Calculated properties

According to HSE06 hybrid DFT, K2Li2CuPdS4 (Cm) (remark: doubtful: it includes the strain energy of another functional's geometry) has an E_form of -0.91 eV per atom.
According to DFT-LDA, AsS2 (R-3m) has an E_form of -0.15 eV per atom.
According to PET-OMat-S (machine-learned potential), WCu6Ti5 (Cmmm) has an E_form of 0.03 eV per atom.
According to r2SCAN meta-GGA, MnSi2 (Fm-3m) has an E_form of -0.01 eV per atom.
At the MS0 level, YCu2Sn2 (P4/nmm) (remark: doubtful: it includes the strain energy of another functional's geometry) shows an E_form of -0.47 eV per atom.
According to PET-OMat-S (machine-learned potential), ZrNb3CrN5 (Imm2) has an E_form of -1.00 eV per atom.
According to r2SCAN meta-GGA, Pt2B (Pnnm) has an E_form of -0.28 eV per atom.
According to HSE06+D3(BJ), HfSn3S5Te3 (P3m1) (remark: doubtful: it includes the strain energy of another functional's geometry) has an E_form of -0.61 eV per atom.
According to vdW-DF-C09, Ga7As6Sb (R3m) (remark: doubtful: it includes the strain energy of another functional's geometry) has an E_form of -0.27 eV per atom.
According to HSE06 hybrid DFT, Pb2Zn5S4Se3 (R3m) has an E_form of -0.70 eV per atom.
At the DFT-LDA level, AuAg (P2_1/m) (remark: doubtful: it includes the strain energy of another functional's geometry) shows an E_form of -0.05 eV per atom. In experiments on Ag0.5Au0.5 (alloy, Fm-3m), the formation enthalpy is -0.95 kcal/mol, or -0.0412 eV/atom (solid solution).
At the DFT (PBEsol) level, Cd3HgS3Se (P4/mmm) shows an E_form of -0.39 eV per atom.